DFT results

Crystal & Method & Remark & Result \\
\hline
gaseous GaEt3(CO) & PBE0-D3(BJ) & - & closest Ga-C separation between the central atom and its ligands 1.985 Å; longest Ga-C bond length, centre to ligand 2.381 Å; IAO charge on the central Ga 0.71 e; central-atom Ga charge from Bader charge analysis 1.29 e \\
SiCl$_3$* → SiCl$_2$* + Cl* on the Si-terminated CoSi$_2$(111) surface & harmonic transition-state theory on optB88-vdW//rev-vdW-DF2 & the same calculation in rev-vdW-DF2 missed its lab check on barriers & log10 k$_{fwd}$ (s⁻¹) at 200 °C 8.6; log10 k$_{fwd}$ (s⁻¹) at 300 °C 9.3; log10 k$_{fwd}$ (s⁻¹) at 400 °C 9.8; log₁₀(k_−1/s⁻¹), reverse step, per site with θ = 1 for each reacting adsorbate, T = 300 °C 10.5 \\